When Li substituting for Mg (site 2 of 3) in Mg5Zn2O7 (R-3m) (6.67% Li) is calculated with DFT-PBEsol (remark: doubtful: the moment doesn't fit the electron count, so bands are partly filled on this k-mesh), the total magnetic moment per cell is 0.836 μB and the largest on-site spin moment is 0.116 μB.